DFT results

orthorhombic Al1 Cd2 Ir21 [Immm, #71] | PET-MAD-S 1.6 (machine-learned potential) | bulk modulus K: 259 GPa
tetragonal B2 Mo5 P1 [I4/mcm, #140] | r²SCAN | bulk modulus K: 290 GPa
WZ AlAs | r²SCAN | bulk modulus K: 76 GPa; vs measured: AlAs (zincblende, F-43m): bulk modulus = 77 GPa
tetragonal Hf1 Pd2 Zr3 [P4mm, #99] | PET-OMAD-S (machine-learned potential) | bulk modulus K: 124 GPa
Fe13CoIr2 [P4/mmm] | r²SCAN | bulk modulus K: 203 GPa
ScFe6Ge4 [R-3m] | PET-OMat-S (machine-learned potential) (remark: not the ground state) | bulk modulus K: 127 GPa
orthorhombic Al3 B2 P5 [Imm2, #44] | GGA-PBEsol | bulk modulus K: 105 GPa
monoclinic Ga1 In3 Se1 Te3 [Pm, #6] | MACE-MPA-0+D3(BJ) (machine-learned potential) | bulk modulus K: 22 GPa